According to HSE06, extra C atom at an interstitial site near the amorphous HfO₂/amorphous InGaZn₄O₇ interface (1.1 Å into the amorphous InGaZn4O7 from interface 2, bonded to 3 O at charge +4, bonded to 1 In + 2 O at charge 0) (remark: one site in one model; one charge is only metastable; includes a wider rearrangement of the stack; the defect moves or rebonds away from this site; not converged with the cell's size; its depth differs with its charge; this method missed its lab check; includes rebonding) has a vertical level above valence band of amorphous InGaZn4O7 (charge +1 to +2) of 0.56 eV, a relaxation energy after the vertical transition (charge +1 to +2) of 3.75 eV and a mass-weighted displacement ΔQ between the charge states (+2/+1) of 27.5 amu^½ Å.
At the r2SCAN+rVV10//rev-vdW-DF2 level, the elementary step SiHCl₃* → SiHCl₂* + Cl* on the Si termination of NbSi₂(101̄2) at 5.2 nm⁻² I precoverage (1.53 nm² of surface per periodic cell) (remark: the same calculation in rev-vdW-DF2 missed its lab check on clean surfaces' barriers; the clean surface's value is doubtful; it binds differently on the clean surface) shows an energy of the transition state less that on the clean surface, both relative to the gas of 1.53 eV.
According to rev-vdW-DF2, the bond-scission step SiCl₂N(C(CH₃)(NCH₃))(CH₃)* -> SiClN(C(CH₃)(NCH₃))(CH₃)* + Cl* on Ni/Si-terminated NiSi(010) in the b < a < c axis setting (remark: this method missed its lab check) has an activation barrier from the adsorbed reactant of 0.11 eV.
At the G0W0@ωB97X-D3(BJ)//ωB97X-D3(BJ) level, gaseous WSF4 (name: tetrafluorosulfidotungsten) (remark: not checked against measurements) shows a binding energy of occupied level 13 (counted from the highest, with levels of like energy grouped) of 37.4 eV.